Simulation summary

| formula | symmetry | system | functional | result |
|---|---|---|---|---|
| gadolinium zinc aluminum sulfide Gd₃ZnAlS₇ | P6₃ | - | r2SCAN | average second-order on-site IFC of Gd atoms 112 N/m; average second-order on-site IFC of Zn atoms 136 N/m; average second-order on-site IFC of Al atoms 212 N/m; average second-order on-site IFC of S atoms 126 N/m |
| Zr2CN | P4/mmm | - | r2SCAN | superconducting pairing gap 0.36 meV; relative variation of the superconducting energy gap Δ 59 %; London penetration depth λ_L 39 nm; coherence length 350 nm; Sommerfeld constant γ including the electron-phonon factor (1 + λ) 3.3 mJ/(K² mol of formula units); density of states at the Fermi level for both spins 0.23 per eV per atom |
| magnesium tantalate | P4₂/mnm | - | r2SCAN | binding energy E_b of the Frohlich hole polaron 275 meV; electron Fröhlich polaron binding energy 276 meV |
| Sm3(BO3)S3 | P-1 | - | r2SCAN | phonon contribution to the Helmholtz free energy (T = 50 K) 63 meV per atom; phonon contribution to the Helmholtz free energy (T = 100 K) 61 meV per atom; phonon contribution to the Helmholtz free energy (T = 200 K) 48 meV per atom; phonon contribution to the Helmholtz free energy (T = 298 K) 26 meV per atom; phonon contribution to the Helmholtz free energy (T = 600 K) -76 meV per atom; phonon contribution to the Helmholtz free energy (T = 1000 K) -268 meV per atom |
| ordered AgSn₀.₅Si₀.₅Te₂ | Fmm2 | valence-band holes | HSE06+SOC | maximum S²σ/τ at room temperature 14 ×10¹⁰ W/(m K² s); maximum S²σ/τ at 600 K 41 ×10¹⁰ W/(m K² s); maximum S²σ/τ at 900 K 63 ×10¹⁰ W/(m K² s) |
| orthorhombic lithium hexafluoroferrate | - | - | r2SCAN+U | constant-volume specific heat capacity at 298 K 1.07 J/g·K |
| potassium sodium selenide KNaSe | Pnma | - | r2SCAN+rVV10 | root-mean-square displacement of K along one axis at 298 K 0.146 Å; root-mean-square displacement of Na along one axis at 298 K 0.140 Å; root-mean-square displacement of Se along one axis at 298 K 0.121 Å |
| tantalum diantimonide | C2/m | negative charge carriers (e⁻) | HSE06+SOC | Seebeck coefficient at 600 K and a carrier concentration of 1e+18 cm⁻³ -31 uV/K; Seebeck coefficient at 600 K and a carrier concentration of 1e+19 cm⁻³ -32 uV/K; Seebeck coefficient at 600 K and a carrier concentration of 1e+20 cm⁻³ -46 uV/K; Seebeck coefficient at 600 K and a carrier concentration of 1e+21 cm⁻³ -47 uV/K |
| calcium ruthenium oxide Ca₄RuO₆ | R-3c | 300 K | r2SCAN | a-axis lattice thermal conductivity 4.1 W m⁻¹ K⁻¹; phonon thermal conductivity along b 4.1 W m⁻¹ K⁻¹; c-axis phonon thermal conductivity k_ph 7.0 W m⁻¹ K⁻¹ |
| barium calcium iron oxide Ba₃CaFe₂O₉ | P6₃/mmc | 600 K | r2SCAN+U | cutoff frequency for 50% of the phonon heat transport in 100 nm grains 65 1/cm; cutoff frequency for 90% of the phonon heat transport in 100 nm grains 322 1/cm |
| Zn(NH₃)CO₃ | Pna2₁ | - | r2SCAN+rVV10 | root mean square displacement (RMSD) of O along the crystallographic a axis at 298 K 0.130 Å; rms displacement of O along the b axis at 298 K 0.154 Å; rms displacement of O along c at 298 K 0.184 Å; root mean square displacement (RMSD) of N along the crystallographic a axis at 298 K 0.167 Å; rms displacement of N along the b axis at 298 K 0.163 Å; rms displacement of N along c at 298 K 0.160 Å |
| Sr₄GeN₄ | P2₁/c | 600 K | r2SCAN | Λ_median of heat-carrying phonons 13 nm; thermal-conductivity-weighted median phonon group velocity 2.7 km s⁻¹; median τ of heat-carrying phonons 3.6 ps |
| AgBiCu2F8 | I422 | - | HSE06 | electronic dielectric constant 2.78; optical index n 1.67; birefringence 0.021; reflectance R (hν < E_g) 0.063; electronic polarizability volume 14.3 Å³ per formula unit |
| rubidium mercury fluoride Rb₂HgF₄ | I4/mmm | - | r2SCAN | E_form -2.38 eV atom⁻¹ |
| MgNiF5 | P21/c | - | r2SCAN+U | average second-order on-site IFC of Mg atoms 152 N/m; average second-order on-site IFC of Ni atoms 509 N/m; average second-order on-site IFC of F atoms 145 N/m |
| zinc aluminum sulfide Zn₅Al₂S₈ | I-4m2 | - | r2SCAN | ω_max 501 1/cm; highest Γ-point LO phonon wavenumber 501 1/cm; ⟨ω_ph⟩ 237 1/cm; T_D derived from the average phonon frequency 455 K; width of the widest forbidden frequency range between phonon bands 32 1/cm; zero-point vibrational energy (ZPVE) 44.1 meV per atom |